Computed values

Y₂RuIr₃P₄ (space group P4̄m2) / r²SCAN / CIELAB lightness 71 / colour parameter a* 4 / CIELAB yellow-blue coordinate b* -1 / CIELAB chroma C* 4
Zr₆ON₅ (space group C2/m) / r²SCAN / CIELAB lightness 93 / colour parameter a* 0.00 / CIELAB yellow-blue coordinate b* 7 / CIELAB chroma C* 7